Calculated properties

Formula	Space group	Theory	Layer thickness between outermost atomic planes [Å]	Monolayer strain on release from the crystal [%]	Bulk interlayer spacing [Å]	Shortest interlayer contact [Å]
InPuOTe₂	P4/nmm	r²SCAN+rVV10	13.19	-0.3	16.24	3.98